diamond cubic Si (Fd-3m), As at a substitutional site adjacent to Pt at a substitutional site (As_Si–Pt_Si), charge -1, spin 1, about C3v symmetry, nucleus: Si with 4 Si at 2.35 to 2.36 Å, 5.99 Å from the atom with the most spin, mean of 3 alike
functional: DD-PBE0 on HSE06 geometries
remark: the ground state is unsure; sensitive to the k-mesh
net spin on the atom (in its Voronoi cell): 0.013 electrons